Calculated properties

Within PET-OMAD-S (machine-learned potential), TaNbN (P3m1) is found to have a heat of formation of -1.0 eV/atom.

Within r²SCAN, InGaSbAs (R3m) is found to have a heat of formation of -0.2 eV/atom.

Within PBE, L10 iron palladium is found to have a heat of formation of -0.1 eV/atom.

monoclinic Ga1 Sb3 Se2 Te4 (Cm) was studied in PET-MAD-S 1.6 (machine-learned potential), where its heat of formation equals -0.2 eV/atom.